r2SCAN+rVV10 gives the reaction (O)2ZrCl2* + H2O → (O)2ZrCl(OH)* + HCl (co-reactant's ligand exchange; following O-H* + ZrCl4 → O-ZrCl3* + HCl and then O-H* + O-ZrCl3* → (O)2ZrCl2* + HCl; the grafted Zr is bonded to two O and one OH of the surface) on SiO₂ (amorphous, OH coverage 4.1 nm⁻²) (1.45 nm² supercell) (remark: not checked against measurements; includes a rearrangement of the surface; one patch of a glass that a learned potential made) an E(pre-reaction complex) − E(surface) − E(gas-phase reactant) of -1.10 eV.